Calculated properties

[SCAN+rVV10] rhombohedral Ge3Sb2Se3Te3 (No. 160): theoretical bandgap = 0.00 eV
[PBEsol+D3(BJ)] orthorhombic CTe2 (No. 62): atomic volume = 26.1 Å³/atom
[PBEsol] monoclinic Ba2N6BrCl (No. 6): theoretical bandgap = 3.98 eV
[HSE06] tetragonal ordered Cd0.25Hg0.75Te (No. 121), biaxially strained by -2% in the (100) plane: theoretical min. direct gap = 0.281 eV, E_strain = 4.324 meV/atom, average in-plane normal stress (+ tensile, − compressive) = -0.952 GPa